- bare TiN(100), C atom (in C4H12NSi; bonded to 3 H and N; one of 2 alike) of the adsorbed product of the step SiMe2(NMe2)2 → SiMe2(NMe2)* + NMe2*, coverage 0.86 per nm²: RPBE ΔSCF on r2SCAN+rVV10 geometries (remark: its lab check passed, but had no case like this; the product may have lower forms; the hole is probably overscreened in this small cell) C 1s XPS peak position on a Fermi-referenced binding-energy scale calibrated with one measured line 286.38 eV
- interstitial N in a stack of amorphous HfO2 between Pt(111) electrodes, 0.9 Å from the electrode's outer plane at interface 1, 9.9×10¹³ per cm²: r²SCAN (remark: one site in one model) number of electrons the electrode gains from the defect, from Bader analysis -0.92, minimum bond length at the N atom (N–Pt bond) 1.96 Å, Bader charge of the N atom -0.94 e
- bare CoSi2(111), ending in a Si-Co-Si trilayer, etch step HCl(g) → Cl (on 1 Si) + H (on 1 Co and 1 Si) (HCl breaking its H-Cl bond), 1.10 nm² cell: RPBE//r2SCAN+rVV10 (remark: not checked against measurements) barrier height measured from the adsorbed state 0.44 eV, energy of the TS referenced to the separated reactants 0.44 eV, backward reaction barrier 1.35 eV
- Cu2O [Pn-3m, cubic], substitutional S on the O site (S_{O}): r²SCAN distance between S and its nearest neighbor Cu in the 0 charge state 2.09 Å, sulfur displacement from the lattice site in the 0 charge state 0.01 Å
- elementary step C2H2_ad → 2 CH_ad on Rh(111) with a C precoverage of 4.0 × 10¹⁴ atoms/cm², 1.01 nm² cell: RPBE//rev-vdW-DF2 (remark: not checked against measurements) ΔEr (each adsorbed species calculated separately) -0.26 eV
- LiTaO3 [R3c], LiNbO3-type structure, in compression along [2-1-10], other stresses relaxed: r²SCAN elastic strain energy per atom under a compressive strain of 12% 104.5 meV/atom, elastic strain energy per atom under a compressive strain of 14% 139.7 meV/atom, elastic strain energy per atom under a compressive strain of 15.4% 166.2 meV/atom, elastic strain energy per atom under a compressive strain of 16% 177.5 meV/atom, elastic strain energy per atom under a compressive strain of 17% 196.5 meV/atom, elastic strain energy per atom under a compressive strain of 18% 214.6 meV/atom
- hexagonal close-packed Ru, Ta–vacancy complex (Ta_{Ru}–V_{Ru}), in the lowest form on its migration path: RPBE (remark: a rival form or path lies close; the same calculation in PBEsol missed its lab check) algebraically smallest eigenvalue of Pij, the elastic dipole tensor (positive if the crystal expands) -2.1 eV, intermediate eigenvalue of the elastic dipole tensor (positive for lattice expansion) -0.7 eV, largest principal value of the elastic dipole tensor (positive for lattice expansion) 2.9 eV
- substrate-free HfO2 film 6 cation layers thick, cut parallel to the (101) plane of the tetragonal P42/nmc crystal, indexed on a 3.6 × 3.6 × 5.2 Å cell, bare, doped with 1 N for O and 1 F for O per 45 Å² cell, dopants in the middle layers: r2SCAN+rVV10 (remark: not checked against measurements; the doped film is only metastable) mean number of cations bound to N 4, mean distance from N to its bonded neighbours 2.100 Å, average Bader effective charge of N -1.68 e, mean number of cations bound to F 3, mean distance from F to its bonded neighbours 2.260 Å, average Bader effective charge of F -0.81 e
- bixbyite In2O3, N interstitial (N_{i}), in its lowest form at each charge: HSE (remark: not checked against measurements) relaxation volume ΔV_rel of the +2 charge state, Fermi energy at the valence band edge 12.6 Å^3, charge-state +2 relaxation volume, Fermi level pinned to the conduction band edge 24.5 Å^3
- Al(CH3)2Cl/Ta(110) (clean surface), coverage 0.81 per nm², intact: rev-vdW-DF2 (remark: at best metastable, as a reacted form is lower in r2SCAN+rVV10) shortest bond length between an Cl atom of the adsorbate and an Ta atom of the surface 2.48 Å
- orthorhombic N5Ta3, substitutional Fe on the Ta site (Fe_{Ta}), on the 4c site with 6 N neighbours at a mean 2.08 Å: DD-RSH-CAM (remark: less sure for a partly filled d or f shell; this method missed its lab check) transition level (3+/2−) above Ev 1.16 eV, transition level (3+/2−) below Ec 1.14 eV
- OH-terminated α-cristobalite SiO2(101) bearing 4.9 single Si–OH groups per square nanometer, O atom (in Cl2HMoO2; bonded to Mo) of the adsorbed product of the step O-MoOCl3* + H2O → O-MoOCl2(OH)* + HCl (earlier: MoOCl4 binds at O-H and loses Cl as HCl), coverage 0.61 per nm²: r2SCAN ΔSCF on r2SCAN+rVV10 geometries (remark: not checked against measurements; the product may have lower forms) O 1s binding energy shift relative to O bonded to Mo in gas-phase MoOCl4 -1.47 eV, O 1s XPS shift due to initial-state effects, relative to Mo-bound O in MoOCl4 vapor -0.91 eV, screening term in ΔEB(O 1s) relative to Mo-bound O in MoOCl4(g) -0.56 eV
- tetragonal (P42/nmc) HfO2 with Sc on 6.25% of the cation sites and Ta on 6.25% of the cation sites, stress-free, one quasi-random Hf28Sc2Ta2O64 cell: r2SCAN+rVV10 (remark: not checked against measurements; the cell is held, and may deform if free) average high-frequency dielectric constant ε∞ 4.80
- interstitial O2 in a-InGaZnO with In:Ga:Zn = 2:1:1, mean over sites beside voids: r²SCAN (remark: a learned potential made the glass; not checked against measurements, and a related check on crystals missed) effective correlation energy U_eff 0.04 eV
- amorphous InGaZnO4 bearing 6.9 OH groups per square nanometer, Ti atom (in Cl3Ti; bonded to 3 Cl, and to 2 O of the surface) of the adsorbed product of the step O-H* + TiCl4 → O-TiCl3* + HCl, coverage 0.86 per nm²: r2SCAN on r2SCAN+rVV10 geometries (remark: one small patch, and a learned potential made the glass; the surface is metastable, as it has a lower form; the product may have lower forms) Bader effective charge of titanium in the ground state 2.12 e
- bare Co(0001) versus amorphous SiO2 with 4.1 OH per nm², initial uptake of HfCl4 after the inhibitor butanal (100 Pa; a full layer wherever it stays), precursor at 10 Pa: transition-state theory on rev-vdW-DF2//r2SCAN+rVV10 (no better than guessing on published processes) (remark: this method missed its lab check on sticking probabilities; first steps on ideal surfaces, not a film's selectivity; one patch of a glass that a learned potential made; the limits are for a further step that takes 1 s or no time; the slab has a lower form; this approach missed its lab check on selectivity; uptake on Co(0001) is rough) lower limit of the common logarithm of the Co(0001)-to-SiO2 uptake-rate ratio at 150 °C -42.1, lower limit of the common logarithm of the Co(0001)-to-SiO2 uptake-rate ratio at 250 °C -37.0, lower limit of the common logarithm of the Co(0001)-to-SiO2 uptake-rate ratio at 350 °C -33.3, upper end of the range of log10(rate on Co(0001) / rate on SiO2) for uptake at 150 °C -37.6, upper end of the range of log10(rate on Co(0001) / rate on SiO2) for uptake at 250 °C -30.9, upper end of the range of log10(rate on Co(0001) / rate on SiO2) for uptake at 350 °C -26.0
- Si0.5Ge0.5(100)-(2×1), with one H on each dimer atom, C atom (in C2H5; bonded to 2 H and C, and to Si of the surface) of reacted ZnEt2 (split into C2H5Zn (on Ge) and C2H5 (on Si)), coverage 0.82 per nm²: PBEsol ΔSCF on r2SCAN+rVV10 geometries (remark: its lab check passed, but had no case like this; one random arrangement of the alloy; other products may be lower) C 1s binding energy (referenced to the vacuum level of the adsorbate-free surface, calibrated to one measured line) 289.01 eV
- interstitial O at the Σ5 (210)[001] symmetric tilt grain boundary in fcc Cu, one O atom per 0.14 nm² of boundary, pulled along its normal at 0 K with the lateral lattice held, 30-site bicrystal 3.6 Å across at its narrowest with boundaries 12 Å apart: RPBE (remark: not checked against measurements; the boundary with O gave way in part first, so it may depend much on the loading steps) relative change in theoretical tensile strength from the clean GB -51.1 %
- wet-etch step in which aqueous OH⁻ cleaves SiHF2-H at the Si-H bond, 3 further explicit waters, etchant at 1 mol/L, associative path: PBE0-D3(BJ)/SMD//B3LYP-D4 (remark: this method missed its lab check) ΔG(separated reactants → reactant complex) at 25 °C 32.9 kJ/mol, ΔG of the first intermediate (adduct) vs. separated reactants at 25 °C -55.2 kJ/mol, Gibbs free energy of TS2 (Si–H bond cleavage) relative to the separated reactants at 25 °C 16.2 kJ/mol, ΔG of the second intermediate vs. separated reactants (bond broken, new group bound to the center, 25 °C) 9.2 kJ/mol, relative Gibbs energy of the post-reaction complex (25 °C, separated reactants as zero) -136.2 kJ/mol
- gas-phase dissociation GeMe3(CH2tBu) → GeMe2(CH2tBu) + CH3: ωB97M-V//ωB97X-D3(BJ) (remark: not checked against measurements) ΔE_diss(0 K) 3.39 eV
- clean Si(001)-2×1 at an in-plane strain of +3.0%, reaction Si2H6(g) → Si2H5* + H* (dissociative adsorption) at the two atoms of one dimer (bare Si and bare Si), 2.51 nm² cell: transition-state theory on HSE06-D3(BJ)//r2SCAN+rVV10 (remark: r2SCAN+rVV10 missed its lab check on barriers) log10(rate/s⁻¹) per free site from the gas at 1 Torr, 800 °C 4.2, log10(rate/s⁻¹) per free site from the gas at 1 Torr, 1000 °C 3.8, log10[k(400 °C)/s⁻¹], starting from the adsorbed state 10.7, log10[k(600 °C)/s⁻¹], starting from the adsorbed state 11.0, log10[k(800 °C)/s⁻¹], starting from the adsorbed state 11.2, log10[k(1000 °C)/s⁻¹], starting from the adsorbed state 11.3
- NH2/OH/NH-terminated amorphous Si2N2O (1.7, 3.4 and 3.4 groups/nm², respectively), reaction N-H* + PH2(tBu) → N-PH2* + isobutane (PH2(tBu) = (tert-butyl)phosphine), 1.18 nm² cell: r2SCAN+rVV10 (remark: one patch of a glass that a learned potential made; the slab has a lower form) Bader charge of the reacting N atom at the transition state -1.70 e, Bader charge of the reacting H atom at the transition state 0.47 e, Bader charge of the reacting P atom at the transition state 1.54 e, Bader charge of the reacting C atom at the transition state -0.20 e
- amorphous Ta2O5 surface bearing 4.7 OH groups per nm², reaction O-[C4H12NSi]* + MoCl5 → O-MoCl4* + [C4H12NSi]Cl at a full inhibitor layer of bis(dimethylamino)dimethylsilane (bound by SiMe2(NMe2)2 + H* → SiC4H12N* + C2H7N; 3.1 per nm²), less one molecule per cell,, 1.27 nm² cell: r2SCAN+rVV10 (remark: not checked against measurements; an unconfirmed saddle; one patch of a glass that a learned potential made; other bonds change too; the slab has a lower form) transition-state energy referenced to the reactants at infinite separation 0.70 eV
- Al3Ni2 [P-3m1, trigonal], aluminum atoms randomly occupying nickel lattice sites, 12.0 per 100 lattice sites, or 30% of the Ni sites, atoms at rest, averaged over directions: LDA + Kubo-Greenwood on PBEsol geometries (remark: not checked against measurements; many defects may have changed form on relaxing) residual resistivity ρ0 71.0 uOhm cm, ρ_res/c (c = defect concentration) 5.9 μΩ cm per % of sites